DFT results

We ran RPBE on r²SCAN geometries on Zr migration by the vacancy mechanism in RhSi [Pnma] (on Rh's site, paired with a vacancy of Rh, axes b < a < c) (remark: not checked against measurements; an upper bound; activation energies built on it missed their lab check) and found that its migration barrier (along [010]) is 2.45 eV, its upper bound on the migration barrier (within the (001) plane) is 2.64 eV, its upper bound on the migration barrier (in all three dimensions) is 3.36 eV and its top of the highest hop in which the guest moves (above the lowest guest-vacancy pair) is 1.01 eV.